r²SCAN predicts that the scandium hafnium antimonide ScHf₂Sb (No. 63) has a formation energy per atom of -0.60 eV atom⁻¹.